DFT results

Q: What does PBEsol ΔSCF on r2SCAN+rVV10 geometries give for a surface O atom (bonded to Si, and to Si of the adsorbate; 0.4 Å below the adsorbate-free surface's top heavy atom) beside the adsorbed product of the step O-Si(SiCl3)Cl2* + H2O → O-Si(SiCl3)Cl(OH)* + HCl (earlier: Si2Cl6 binds at O-H and loses Cl as HCl; SiCl3 = trichlorosilyl) on am-SiO₂ with a surface OH concentration of 4.1 per nm² (coverage = 0.69/nm2) (remark: its lab check passed, but had no case like this; one small patch, and a learned potential made the glass; the surface is metastable, as it has a lower form; the product may have lower forms)?
A: The oxygen 1s ionisation energy referred to the adsorbate-free surface's vacuum level after calibration against a single measured line is 537.98 eV and the O 1s relative binding energy (substrate line set to zero) is -0.18 eV.